{"formula": "Ni2InGa2", "sg": "P-3m1", "xc": "r2SCAN", "bulk modulus [GPa]": 128}
{"formula": "BiICl2", "sg": "P-1", "xc": "r2SCAN", "hole mass in the heaviest direction [mₑ]": 3.92, "holes' distance to the next band at their edge [eV]": 0.27, "electrons' least distance to the next band, among the states near their edge [eV]": 0.27, "holes' least distance to the next band, among the states near their edge [eV]": 0.10}
{"formula": "Sc3Si5/Si interface with 1/3 ML In in plane 1 and a doping concentration of 3 × 10²⁰ cm⁻³", "xc": "PBEsol", "work of separation [J/m²]": 2.79, "Fermi level's depth in the slab's own bands [eV]": 0.00}
{"formula": "WSe2 (dopant: Nb, doping density: 10^19.5/cm³, growth: 700 °C at anion share 0.5)", "xc": "VASP (PBEsol)", "log10 of the holes per cm³": 19.39, "supersaturation [eV]": -0.680}
{"formula": "Y2S3 (yttrium sulfide)", "sg": "Pnma", "expt.": "Y2S3 (P21/m): cohesive energy = 5.91 eV per atom (heats of formation); Y2S3 (monoclinic, P21/m): density = 3.87 g/cm³ (theoretical density)", "xc": "r²SCAN+rVV10", "density [g/cm³]": 4.25, "energy above competing phases [meV/atom]": -39, "cohesive energy [eV/atom]": 6.01}
{"formula": "Li2PbF6 (lithium hexafluoroplumbate)", "sg": "R-3", "xc": "r²SCAN+rVV10", "density [g/cm³]": 5.17, "energy above competing phases [meV/atom]": 106, "cohesive energy [eV/atom]": 3.86}
{"formula": "2H-molybdenum disulfide", "xc": "DD-r²SCANH with spin-orbit coupling", "excess of the least direct gap over the band gap by DD-r2SCANH [eV]": 0.63}
{"formula": "Cs2NaRhI6", "sg": "Fm-3m", "xc": "HSE06", "theoretical least direct gap [eV]": 1.45}